Simulation summary

1. orthorhombic Ag4Cl2IBr [Aem2, orthorhombic]: DFT-LDA (remark: doubtful: it includes the strain energy of another functional's geometry) E − E(I-4 ordering) 0.611 meV atom⁻¹
2. rhombohedral Lu2CCl2 [R-3m, rhombohedral]: HSE06+D3 calculated energy gap 1.8 eV
3. orthorhombic Au4SnGeSb2 [Imma, orthorhombic], Imma order with 46% unlike pairs: HSE06 hybrid DFT (remark: doubtful: it includes the strain energy of another functional's geometry) E − E(P2/m ordering) 2.063 meV atom⁻¹
4. tetragonal NiRh3Co4 [P4mm, tetragonal], -1.5% uniaxial strain along [110]: r2SCAN meta-GGA calculated energy gap 0.0 eV
5. KRb3Li4Te4 [Pmm2]: HISS (remark: doubtful: it includes the strain energy of another functional's geometry) E − E(I4mm ordering) -0.266 meV atom⁻¹
6. tetragonal YHf2Al4 [I4/mmm, tetragonal]: MACE-MPA-0 (machine-learned potential) elastic stiffness constant C44 26.06 GPa, Voigt-Reuss-Hill Poisson ratio ν_VRH 0.305, isotropic aggregate VP 4.856 km s⁻¹, isotropic aggregate VS 2.571 km s⁻¹, Debye characteristic temperature from elastic data 316.4 K
7. orthorhombic H4PdO2I2 [Pmna, orthorhombic], at 2.5 GPa: r2SCAN+rVV10 a-axis length 8.500 angstrom, unit-cell edge length b 4.219 angstrom, cell length c 7.698 angstrom, crystallographic density Dx 4.767 g cm⁻³, mean nearest-neighbour distance 1.406 angstrom
8. tetragonal Ga3BP4 [I-42m, tetragonal], at 6 GPa: r2SCAN meta-GGA calculated energy gap 1.4 eV
9. BaAl2HfO6 [R-3]: HSE06 hybrid DFT (remark: doubtful) reciprocal of the direction-averaged inverse hole effective mass 2.081 m₀
10. Zr2TiS3Se3 [R3], -1% uniaxial strain along [11-20]: HSE06+D3 strain averaged over the two transverse directions 0.150 %
11. orthorhombic CsRb3P2Br10 [Pmm2, orthorhombic], at 0.5 GPa: HSE06 hybrid DFT a-axis length 7.821 angstrom, unit-cell edge length b 7.856 angstrom, cell length c 9.425 angstrom, crystallographic density Dx 3.585 g cm⁻³, mean nearest-neighbour distance 2.756 angstrom, shortest Rb–X distance (X in the first shell) 3.598 angstrom
12. Y2FeMoCSi2 [Cm]: PET-OMat-S (machine-learned potential) bulk modulus B0 125 GPa
13. Ca3AsBrCl2 [P4/mmm]: BLYP elastic stiffness constant C33 80.06 GPa, elastic stiffness constant C44 19.47 GPa, Voigt-Reuss-Hill Poisson ratio ν_VRH 0.226, isotropic aggregate VP 4.875 km s⁻¹, isotropic aggregate VS 2.900 km s⁻¹, Debye characteristic temperature from elastic data 308.2 K
14. trigonal RbTlAg2Te2 [P-3m1, trigonal], P-3m1 order with 25% unlike pairs: HSE06 hybrid DFT calculated energy gap 1.1 eV
15. trigonal PbGe3C2 [P3m1, trigonal], -2.25% biaxial strain in the (11-20) plane: CHGNet 0.3.0 (machine-learned potential) (remark: doubtful: it relaxed to a cell whose proportions differ from the given one's by over 8%) strain energy Es 4.977 meV atom⁻¹, mean in-plane stress (negative in compression) -1.832 GPa
16. rocksalt tin monoselenide, +1.5% biaxial strain in the (111) plane: revM06 strain energy Es 1.180 meV atom⁻¹, mean in-plane stress (negative in compression) 0.947 GPa
17. Fe2CoNi5 [Pmmm], -2.4% uniaxial strain along [001]: PET-OMat-S (machine-learned potential) strain energy Es 2.707 meV atom⁻¹, σ_uniaxial (tensile > 0) -3.225 GPa
18. ZnNbVO6 [Cm], -2% uniaxial strain along [100]: HSE06 hybrid DFT maximum distance from O to its first-shell neighbors 2.048 angstrom, strain averaged over the two transverse directions 0.652 %
19. La2Ni4GaSi3 [P-4m2]: GGA-PBEsol E_f -0.8 eV atom⁻¹
20. orthorhombic Zr4As3O [Cmmm, orthorhombic]: HSE06 hybrid DFT (remark: doubtful: it includes the strain energy of another functional's geometry) E_f -1.4 eV atom⁻¹
21. tetragonal Co3Mn2Ru2Ni [P-4m2, tetragonal]: WC electronic DOS in a window of about ±0.2 eV centered on the Fermi energy 1.210 states/eV per atom, degree of spin polarisation around EF 38.21 %, highest spin magnetic moment among all atomic sites 2.032 μB
22. monoclinic InAl2P3 [C2/m, monoclinic]: HSE06 hybrid DFT calculated energy gap 1.2 eV
23. Fe3Ni [Immm], at 4 GPa: r2SCAN meta-GGA calculated energy gap 0.0 eV
24. trigonal Zr3NbAl2C2 [P3m1, trigonal]: HSE06 hybrid DFT electronic DOS in a window of about ±0.2 eV centered on the Fermi energy 0.252 states/eV per atom, polycrystalline shear modulus in the Voigt-Reuss-Hill approximation 109.2 GPa, polycrystalline Young's modulus (Hill) 262.9 GPa, elastic stiffness constant C11 299.4 GPa, elastic stiffness constant C12 67.89 GPa, elastic stiffness constant C13 85.59 GPa